Relaxed structures from a DFT study of these cases, among others:
- the reaction Sc(OCH3)2* + F* + CH3OH(g) → Sc(OCH3)3* + HF(g) at a top Sc atom (originally bonded to 6 F) on ScF3(100) at its sixfold site
- the reaction Sc(OCH3)3* → Sc vacancy + Sc(OCH3)3(g) at a top Sc atom (originally bonded to 6 F) on ScF3(100) at its sixfold site
- the reaction Sc* + 3 F* → Sc vacancy + ScF3(g) at a top Sc atom (originally bonded to 6 F) on ScF3(100) at its sixfold site
- the reaction Sc* + 3 F* + 3 CH3OH(g) → Sc vacancy + Sc(OCH3)3(g) + 3 HF(g) at a top Sc atom (originally bonded to 6 F) on ScF3(100) at its sixfold site
- the etch reaction ScF3(s) + 3 CH3OH(g) → Sc(OCH3)3(g) + 3 HF(g) of bulk ScF3 (Pm-3m)
- the reaction Sc(OCH3)2* + F* + Si(CH3)3(OCH3)(g) → Sc(OCH3)3* + SiF(CH3)3(g) at a top Sc atom (originally bonded to 6 F) on ScF3(100) at its sixfold site
- the reaction Sc* + 3 F* + 3 Si(CH3)3(OCH3)(g) → Sc vacancy + Sc(OCH3)3(g) + 3 SiF(CH3)3(g) at a top Sc atom (originally bonded to 6 F) on ScF3(100) at its sixfold site
- a top Sc atom (originally bonded to 6 F) carrying 2 OCH3 (the surface has 2 F fewer) on ScF3(100) at its sixfold site

They can include metastable forms and reference structures, such as a clean host or a free molecule. Learned potentials proposed many of the starting structures, and made any amorphous part.

A slab (C3F87H9O3Sc30), relaxed in r2SCAN+rVV10 with the first 35 atoms held:
132
Lattice="12.7155 0 0 0 12.7155 0 0 0 32.5" pbc="T T F"
F 8.837 1.39 6.002
F 1.21 3.934 6.002
F 6.298 6.477 6
F 11.379 9.02 6.001
F 3.749 11.561 6.002
Sc 8.912 1.263 7.825
Sc 1.282 3.806 7.824
Sc 6.368 6.349 7.822
Sc 11.455 8.892 7.823
Sc 3.825 11.435 7.824
F 10.866 0.598 7.906
F 0.639 1.844 7.917
F 3.237 3.141 7.907
F 5.725 4.387 7.915
F 8.323 5.684 7.906
F 10.812 6.931 7.918
F 0.694 8.227 7.903
F 3.183 9.474 7.919
F 5.78 10.771 7.904
F 8.268 12.017 7.918
F 4.487 0.663 8.087
F 6.963 1.904 8.101
F 9.573 3.205 8.089
F 12.049 4.447 8.099
F 1.943 5.748 8.091
F 4.419 6.989 8.096
F 7.029 8.292 8.088
F 9.506 9.533 8.1
F 12.117 10.835 8.087
F 1.877 12.076 8.102
Sc 0.005 0.001 8.293
Sc 5.091 2.544 8.293
Sc 10.177 5.087 8.293
Sc 2.548 7.63 8.292
Sc 7.634 10.173 8.293
F 9.016 1.143 9.97
F 1.344 3.646 9.969
F 6.461 6.256 9.972
F 11.517 8.762 9.973
F 3.908 11.324 9.971
F 12.618 0.18 10.214
F 4.976 2.661 10.202
F 10.102 5.235 10.212
F 2.456 7.791 10.198
F 7.536 10.294 10.211
Sc 8.923 1.262 11.92
F 7.003 1.897 11.914
Sc 1.29 3.794 11.918
F 1.932 5.708 11.906
Sc 6.375 6.347 11.926
F 4.464 6.992 11.945
Sc 11.457 8.901 11.927
F 12.096 10.817 11.928
Sc 3.812 11.429 11.927
F 1.903 12.089 11.899
F 4.476 0.626 12.05
F 9.565 3.177 12.006
F 12.088 4.44 11.974
F 7.008 8.26 12.048
F 9.529 9.525 11.989
F 5.739 4.447 12.124
F 3.185 3.154 12.23
F 8.276 5.715 12.229
F 10.827 7.001 12.239
Sc 2.556 7.602 12.245
F 0.638 8.247 12.232
F 3.186 9.521 12.192
F 5.712 10.804 12.23
F 8.288 12.077 12.184
F 10.817 0.625 12.291
F 0.646 1.902 12.279
Sc 5.112 2.532 12.254
Sc 10.195 5.081 12.276
Sc 7.632 10.168 12.276
Sc 0.021 12.694 12.29
F 8.733 1.428 13.967
F 1.219 4.056 13.966
F 6.252 6.413 14.005
F 11.383 9.173 13.965
F 3.588 11.563 13.965
F 5.276 2.553 14.203
F 10.271 4.966 14.236
F 2.69 7.355 14.181
F 7.636 10.092 14.235
F 0.198 12.413 14.247
F 0.606 8.127 15.848
F 10.782 0.532 15.887
Sc 8.937 1.248 15.866
Sc 1.302 3.793 15.864
Sc 6.363 6.335 15.924
Sc 11.461 8.905 15.881
F 3.183 9.513 15.912
Sc 3.791 11.424 15.886
F 4.575 0.563 15.973
F 0.698 1.917 15.975
F 3.176 3.142 16.041
F 8.241 5.683 16.119
F 8.261 12.113 16.138
F 10.837 7.015 16.205
F 9.567 9.492 16.179
F 5.651 10.755 16.249
F 7.11 1.913 16.338
Sc 5.131 2.495 16.329
F 9.626 3.068 16.269
F 12.173 4.404 16.304
F 5.758 4.472 16.273
F 4.514 6.949 16.338
Sc 2.54 7.595 16.289
F 6.998 8.178 16.289
Sc 10.209 5.062 16.382
F 1.961 5.611 16.36
Sc 7.627 10.155 16.383
Sc 0.04 12.656 16.394
O 12.196 10.594 16.691
O 2.11 12.101 16.761
C 12.402 10.078 18.007
F 4.864 2.363 18.148
F 2.336 7.954 18.09
H 11.934 9.072 18.125
C 2.64 12.4 18.055
O 12.462 0.417 18.165
H 2.736 0.76 18.21
F 10.134 5.078 18.216
H 0.748 9.934 18.217
F 7.7 10.247 18.215
H 3.663 11.979 18.175
H 11.934 10.721 18.751
H 2.028 11.954 18.838
H 11.734 2.216 18.872
C 12.12 1.252 19.229
H 11.347 0.789 19.854
H 0.275 1.449 19.866

A slab (C3F87H9O3Sc30), relaxed in r2SCAN+rVV10 with the first 35 atoms held:
132
Lattice="12.7155 0 0 0 12.7155 0 0 0 32.5" pbc="T T F"
F 8.837 1.39 6.002
F 1.21 3.934 6.002
F 6.298 6.477 6
F 11.379 9.02 6.001
F 3.749 11.561 6.002
Sc 8.912 1.263 7.825
Sc 1.282 3.806 7.824
Sc 6.368 6.349 7.822
Sc 11.455 8.892 7.823
Sc 3.825 11.435 7.824
F 10.866 0.598 7.906
F 0.639 1.844 7.917
F 3.237 3.141 7.907
F 5.725 4.387 7.915
F 8.323 5.684 7.906
F 10.812 6.931 7.918
F 0.694 8.227 7.903
F 3.183 9.474 7.919
F 5.78 10.771 7.904
F 8.268 12.017 7.918
F 4.487 0.663 8.087
F 6.963 1.904 8.101
F 9.573 3.205 8.089
F 12.049 4.447 8.099
F 1.943 5.748 8.091
F 4.419 6.989 8.096
F 7.029 8.292 8.088
F 9.506 9.533 8.1
F 12.117 10.835 8.087
F 1.877 12.076 8.102
Sc 0.005 0.001 8.293
Sc 5.091 2.544 8.293
Sc 10.177 5.087 8.293
Sc 2.548 7.63 8.292
Sc 7.634 10.173 8.293
F 8.988 1.162 9.986
F 1.346 3.683 9.979
F 6.434 6.255 9.976
F 11.512 8.799 9.978
F 3.925 11.326 9.972
F 12.62 0.161 10.202
F 4.976 2.658 10.204
F 10.119 5.23 10.208
F 2.459 7.751 10.206
F 7.535 10.289 10.211
F 1.876 12.026 11.817
F 6.971 1.845 11.914
Sc 1.293 3.797 11.931
Sc 6.366 6.349 11.931
Sc 11.438 8.901 11.932
Sc 3.801 11.436 11.925
Sc 8.915 1.264 11.964
F 9.51 3.206 12.019
F 12.079 4.396 12.015
F 1.866 5.728 12.007
F 4.431 6.939 11.999
F 6.939 8.279 12.033
F 9.5 9.474 12.015
F 12.028 10.836 12.007
F 4.402 0.645 12.07
F 5.784 4.43 12.146
F 10.859 0.706 12.182
F 0.702 1.882 12.224
F 3.207 3.216 12.215
F 8.287 5.773 12.206
F 10.871 6.988 12.192
F 0.642 8.313 12.215
F 3.229 9.51 12.176
F 5.713 10.863 12.235
F 8.336 12.049 12.187
Sc 0.02 12.703 12.238
Sc 5.114 2.529 12.26
Sc 10.188 5.082 12.265
Sc 2.542 7.617 12.262
Sc 7.615 10.173 12.278
F 8.726 1.423 13.977
F 1.245 3.886 14.008
F 6.273 6.408 14.011
F 11.362 9.093 13.996
F 3.518 11.54 13.978
F 5.255 2.502 14.217
F 10.284 5.06 14.222
F 2.607 7.468 14.216
F 7.577 10.054 14.234
F 0.474 12.464 14.181
F 10.789 0.142 14.896
Sc 9.213 1.099 15.884
Sc 1.347 3.746 15.915
Sc 6.352 6.316 15.929
Sc 11.369 8.89 15.911
Sc 3.628 11.467 15.904
F 0.541 8.18 16.019
F 4.485 0.552 16.057
F 9.718 3.045 16.066
F 3.195 3.063 16.145
F 8.24 5.685 16.14
F 3.056 9.56 16.063
F 8.328 12.031 16.119
Sc 12.445 12.7 16.07
F 0.564 1.897 16.199
F 9.481 9.437 16.218
F 5.523 10.776 16.208
F 7.261 1.804 16.308
Sc 5.295 2.419 16.337
F 5.781 4.434 16.255
F 12.21 4.418 16.278
Sc 10.212 5.015 16.344
F 1.96 5.592 16.312
F 4.478 6.927 16.299
F 10.81 7.001 16.272
Sc 2.502 7.591 16.335
F 6.931 8.172 16.301
Sc 7.521 10.167 16.368
O 12.051 10.704 16.608
O 1.847 12.192 16.669
O 10.875 0.747 17.211
H 2.422 1.066 17.903
C 2.26 12.702 17.937
C 12.3 10.342 17.965
H 0.652 10.199 18.147
F 5.037 2.344 18.16
F 10.134 4.887 18.183
F 2.357 7.822 18.159
H 11.797 9.388 18.227
F 7.584 10.253 18.203
H 3.215 12.252 18.269
H 10.715 2.453 18.398
C 11.051 1.414 18.458
H 12.11 1.425 18.746
H 11.875 11.082 18.652
H 1.537 12.455 18.722
H 10.491 0.901 19.244

A slab (C3F87H9O3Sc30), relaxed in r2SCAN+rVV10 with the first 35 atoms held:
132
Lattice="12.7155 0 0 0 12.7155 0 0 0 32.5" pbc="T T F"
F 8.837 1.39 6.002
F 1.21 3.934 6.002
F 6.298 6.477 6
F 11.379 9.02 6.001
F 3.749 11.561 6.002
Sc 8.912 1.263 7.825
Sc 1.282 3.806 7.824
Sc 6.368 6.349 7.822
Sc 11.455 8.892 7.823
Sc 3.825 11.435 7.824
F 10.866 0.598 7.906
F 0.639 1.844 7.917
F 3.237 3.141 7.907
F 5.725 4.387 7.915
F 8.323 5.684 7.906
F 10.812 6.931 7.918
F 0.694 8.227 7.903
F 3.183 9.474 7.919
F 5.78 10.771 7.904
F 8.268 12.017 7.918
F 4.487 0.663 8.087
F 6.963 1.904 8.101
F 9.573 3.205 8.089
F 12.049 4.447 8.099
F 1.943 5.748 8.091
F 4.419 6.989 8.096
F 7.029 8.292 8.088
F 9.506 9.533 8.1
F 12.117 10.835 8.087
F 1.877 12.076 8.102
Sc 0.005 0.001 8.293
Sc 5.091 2.544 8.293
Sc 10.177 5.087 8.293
Sc 2.548 7.63 8.292
Sc 7.634 10.173 8.293
F 8.932 1.157 9.977
F 1.332 3.656 9.971
F 6.439 6.206 9.971
F 11.513 8.761 9.968
F 3.83 11.33 9.972
F 0.02 0.151 10.217
F 5.042 2.678 10.214
F 10.093 5.244 10.209
F 2.457 7.795 10.2
F 7.593 10.326 10.2
Sc 8.91 1.261 11.936
Sc 1.27 3.795 11.921
F 1.924 5.709 11.938
Sc 6.362 6.345 11.922
F 4.454 6.995 11.929
F 7.021 8.25 11.943
Sc 11.46 8.9 11.923
F 12.126 10.807 11.902
Sc 3.819 11.429 11.925
F 4.459 0.632 11.98
F 9.541 3.187 11.993
F 12.073 4.444 11.975
F 9.54 9.544 12.006
F 10.812 0.611 12.092
F 6.998 1.905 12.076
F 5.717 10.78 12.1
F 1.914 12.086 12.142
F 3.167 3.154 12.204
F 5.717 4.448 12.228
F 8.255 5.705 12.237
F 10.808 7.009 12.226
F 0.633 8.23 12.225
F 3.168 9.534 12.217
F 8.26 12.079 12.236
F 0.631 1.901 12.287
Sc 5.086 2.529 12.281
Sc 10.178 5.086 12.271
Sc 2.553 7.606 12.25
Sc 7.63 10.157 12.25
Sc 12.708 12.695 12.297
F 9.026 1.388 13.988
F 1.206 4.034 13.971
F 6.241 6.541 13.992
F 11.417 9.189 13.957
F 3.913 11.553 13.982
F 5.114 2.405 14.242
F 10.275 5.015 14.228
F 2.718 7.421 14.193
F 7.529 9.967 14.193
F 12.522 12.49 14.264
F 0.608 8.162 15.827
Sc 8.899 1.259 15.918
F 0.543 1.93 15.913
Sc 1.237 3.783 15.874
Sc 6.332 6.366 15.905
Sc 11.456 8.925 15.875
Sc 3.802 11.426 15.891
F 8.143 12.104 15.856
F 3.088 3.099 16.127
F 5.716 4.479 16.108
F 8.206 5.73 16.082
F 3.169 9.544 16.067
F 9.552 9.519 16.072
F 1.939 12.021 16.111
F 9.518 3.146 16.201
F 10.823 7.049 16.207
F 4.438 0.547 16.326
F 7.033 1.878 16.343
F 12.128 4.431 16.329
F 1.928 5.61 16.299
Sc 2.514 7.587 16.308
Sc 7.621 10.17 16.311
F 5.638 10.747 16.265
Sc 5.074 2.519 16.384
Sc 10.164 5.096 16.371
F 4.488 6.959 16.365
F 6.969 8.197 16.36
Sc 12.665 12.679 16.416
O 10.599 0.503 16.696
O 12.148 10.597 16.751
C 10.085 0.234 18.004
C 12.483 10.043 18.024
H 9.084 0.701 18.149
F 2.256 7.845 18.116
H 12.123 8.993 18.114
F 7.856 10.428 18.124
O 0.398 0.238 18.206
F 4.959 2.668 18.209
F 10.047 5.153 18.202
H 0.848 9.998 18.171
H 9.937 11.879 18.16
H 10.738 0.658 18.766
H 12.01 10.603 18.83
H 2.223 12.403 18.996
C 1.362 0.338 19.207
H 1.74 1.363 19.298
H 0.948 0.042 20.176

A slab (C3F87H9O3Sc30), relaxed in r2SCAN+rVV10 with the first 35 atoms held:
132
Lattice="12.7155 0 0 0 12.7155 0 0 0 32.5" pbc="T T F"
F 8.837 1.39 6.002
F 1.21 3.934 6.002
F 6.298 6.477 6
F 11.379 9.02 6.001
F 3.749 11.561 6.002
Sc 8.912 1.263 7.825
Sc 1.282 3.806 7.824
Sc 6.368 6.349 7.822
Sc 11.455 8.892 7.823
Sc 3.825 11.435 7.824
F 10.866 0.598 7.906
F 0.639 1.844 7.917
F 3.237 3.141 7.907
F 5.725 4.387 7.915
F 8.323 5.684 7.906
F 10.812 6.931 7.918
F 0.694 8.227 7.903
F 3.183 9.474 7.919
F 5.78 10.771 7.904
F 8.268 12.017 7.918
F 4.487 0.663 8.087
F 6.963 1.904 8.101
F 9.573 3.205 8.089
F 12.049 4.447 8.099
F 1.943 5.748 8.091
F 4.419 6.989 8.096
F 7.029 8.292 8.088
F 9.506 9.533 8.1
F 12.117 10.835 8.087
F 1.877 12.076 8.102
Sc 0.005 0.001 8.293
Sc 5.091 2.544 8.293
Sc 10.177 5.087 8.293
Sc 2.548 7.63 8.292
Sc 7.634 10.173 8.293
F 8.999 1.179 9.981
F 1.361 3.784 9.971
F 6.417 6.268 9.976
F 11.527 8.856 9.988
F 3.882 11.35 9.981
F 12.586 0.034 10.207
F 5.019 2.643 10.209
F 10.108 5.133 10.206
F 2.48 7.701 10.215
F 7.535 10.304 10.208
Sc 8.92 1.278 11.933
F 0.717 1.869 11.906
Sc 1.285 3.794 11.929
Sc 6.369 6.356 11.933
Sc 3.816 11.43 11.936
F 6.986 1.849 11.994
F 4.435 6.923 12.039
F 10.893 6.963 12.021
F 6.936 8.295 12.049
Sc 11.451 8.905 11.969
F 9.507 9.498 12.002
F 1.874 11.999 12.006
F 4.394 0.651 12.072
F 9.501 3.207 12.078
F 12.07 4.382 12.076
F 1.847 5.725 12.12
F 12.008 10.856 12.123
Sc 0.016 0.014 12.249
F 10.836 0.697 12.247
F 3.216 3.239 12.195
F 5.798 4.431 12.161
F 8.29 5.785 12.152
F 0.672 8.347 12.201
F 3.266 9.501 12.163
F 5.733 10.88 12.212
F 8.335 12.077 12.173
Sc 5.103 2.539 12.268
Sc 10.189 5.105 12.266
Sc 2.546 7.616 12.284
Sc 7.635 10.182 12.266
F 8.851 1.383 14.008
F 1.195 3.587 13.992
F 6.36 6.413 14.014
F 11.284 8.77 13.985
F 3.65 11.492 14.006
F 0.253 0.47 14.194
F 5.229 2.484 14.225
F 10.184 5.181 14.228
F 2.62 7.497 14.24
F 7.633 10.154 14.226
F 12.577 10.794 14.904
Sc 8.964 1.365 15.918
Sc 1.246 3.634 15.921
Sc 6.405 6.369 15.934
Sc 11.614 9.222 15.895
Sc 3.819 11.378 15.92
F 4.533 0.535 16.144
F 3.152 3.048 16.057
F 12.159 4.486 16.057
F 9.668 9.722 16.096
Sc 0.01 12.454 16.08
F 10.807 0.569 16.207
F 9.651 3.2 16.212
F 5.78 4.483 16.216
F 7.032 8.24 16.248
F 0.679 8.329 16.156
F 3.261 9.481 16.158
F 8.28 12.211 16.174
F 7.121 1.965 16.343
Sc 5.121 2.51 16.349
Sc 10.294 5.296 16.349
F 1.933 5.518 16.265
F 8.278 5.777 16.272
F 4.541 6.936 16.281
F 10.907 7.262 16.284
Sc 7.695 10.217 16.349
F 5.704 10.796 16.262
Sc 2.548 7.518 16.372
O 2.001 12.046 16.623
O 0.519 1.851 16.683
O 11.961 10.888 17.221
C 0.007 2.269 17.949
H 11.639 2.404 17.921
C 2.329 12.286 17.991
H 2.522 0.631 18.171
F 4.905 2.473 18.179
F 10.402 5.082 18.175
F 2.536 7.593 18.209
F 7.835 10.241 18.189
H 0.432 3.242 18.262
H 3.24 11.731 18.288
H 10.252 10.769 18.41
C 11.293 11.102 18.461
H 0.28 1.566 18.742
H 1.541 11.911 18.652
H 11.286 12.17 18.717
H 11.803 10.567 19.266
